a fit to the RPA's screening (on r2SCAN's bands) gives orthorhombic Cs2TeSe2 (Cmc21, No. 36) an inverse range of the screening of 1.12 Å⁻¹.

a fit to the RPA's screening (on r2SCAN's bands) predicts that orthorhombic LiZn3AsSe2 (Imm2, No. 44) has an inverse range of the screening of 1.20 Å⁻¹.

a fit to the RPA's screening (on r2SCAN's bands) predicts that hexagonal AcZn3N3 (P63/m, No. 176) has an inverse range of the screening of 1.33 Å⁻¹.

a fit to the RPA's screening (on r2SCAN's bands) gives monoclinic Al3PS3 (Pm, No. 6) an inverse range of the screening of 1.23 Å⁻¹.

a fit to the RPA's screening (on r2SCAN's bands) gives trigonal CaMgCdN2 (P3m1, No. 156) an inverse range of the screening of 1.33 Å⁻¹.